Computed values

## MnTe (space group P63/mmc), -0.5% biaxial strain in the (0001) plane
PBEsol results
lattice constant a: 3.952 Å
density: 7.212 g/cm³
mean distance to the nearest neighbour: 2.760 Å
shortest distance from Te to its first shell of neighbours: 2.760 Å
longest distance from Te to its first shell of neighbours: 2.760 Å
strain normal to the (0001) plane: 0.389 %
experimental value: unstrained MnTe (NiAs type, P63/mmc): a = 4.132, c = 6.712 Å; unstrained MnTe (hexagonal, P63/mmc): density 6 g/cm³ (298 K)